## ruthenium metal (Ru) [P6₃/mmc], Pt substituting for Ru at the I1 intrinsic stacking fault on (0001)
PBEsol on r2SCAN geometries results
remark: not checked against measurements; the reference site may not be converged
segregation energy (on the site nearest the fault plane, negative if bound): -0.241 eV